Simulation summary

When O4SiTi (No. 51) (+2.25% isotropic strain within the (001) plane) is calculated with PBE, the longest center-to-vertex distance in the Si coordination polyhedron is 1.643 Å and the out-of-plane strain normal to (001) is -3.287 %. We ran PBE on orthorhombic PtSi (No. 62) (-1.6% [001] uniaxial strain) and found that its longest center-to-vertex distance in the Si coordination polyhedron is 2.902 Å and its avg. transverse strain εT is 0.567 %. When Ge2O8SiSn (No. 44) (+1.5% isotropic strain within the (100) plane) is calculated with PBEsol, the longest center-to-vertex distance in the Si coordination polyhedron is 1.876 Å and the out-of-plane strain normal to (100) is -0.629 %. When Ge3N8SiSn2 (No. 5) (+2.4% isotropic strain within the (001) plane) is calculated with PBE, the longest center-to-vertex distance in the Si coordination polyhedron is 1.791 Å and the out-of-plane strain normal to (001) is -1.512 %. When C2Si3 (No. 44) is calculated with PBE, the longest center-to-vertex distance in the Si coordination polyhedron is 2.973 Å. We ran PBE on TiSi2O6 (C222) (+2% biaxial strain in the (001) plane) and found that its longest center-to-vertex distance in the Si coordination polyhedron is 1.647 Å and its out-of-plane strain normal to (001) is -2.550 %. When NiPtSi2 (No. 31) (-1.2% [100] uniaxial strain) is calculated with PBEsol, the longest center-to-vertex distance in the Si coordination polyhedron is 2.720 Å and the avg. transverse strain εT is 0.461 %. When CoNiGeSi (P21) (+1.5% biaxial strain in the (010) plane) is calculated with PBEsol, the longest center-to-vertex distance in the Si coordination polyhedron is 2.889 Å and the out-of-plane strain normal to (010) is -1.367 %. We ran PBEsol on O7Sc2SiTi (No. 8) (+1% [100] uniaxial strain) and found that its longest center-to-vertex distance in the Si coordination polyhedron is 1.668 Å and its avg. transverse strain εT is -0.370 %. We ran LDA on ordered Si0.5Ge0.25Sn0.25 (No. 51) (+0.8% [100] uniaxial strain) and found that its longest center-to-vertex distance in the Si coordination polyhedron is 2.413 Å and its avg. transverse strain εT is -0.198 %. We ran PBEsol on GeSiO4 (Cmmm) (+1% uniaxial strain along [010]) and found that its longest center-to-vertex distance in the Si coordination polyhedron is 1.804 Å and its avg. transverse strain εT is -0.083 %. We ran PBEsol on Sn2GeSiO8 (Cmmm) (-3% uniaxial strain along [010]) and found that its longest center-to-vertex distance in the Si coordination polyhedron is 1.838 Å and its avg. transverse strain εT is 0.300 %. When orthorhombic tridymite (O2Si) (No. 20) (+3% isotropic strain within the (100) plane) is calculated with PBE, the longest center-to-vertex distance in the Si coordination polyhedron is 1.630 Å. We ran r2SCAN on C5Ge3Si8 (No. 6) (external pressure of 10 GPa) and found that its longest center-to-vertex distance in the Si coordination polyhedron is 1.930 Å and its change in cell volume is -6.314 %. We ran PBEsol on beta-Lu2O7Si2 (+1% isotropic strain within the (010) plane) and found that its longest center-to-vertex distance in the Si coordination polyhedron is 1.645 Å and its out-of-plane strain normal to (010) is -1.052 %. When ordered Sn0.5Si0.5O2 (No. 65) (-1% [100] uniaxial strain) is calculated with PBE, the longest center-to-vertex distance in the Si coordination polyhedron is 1.887 Å and the avg. transverse strain εT is 0.218 %.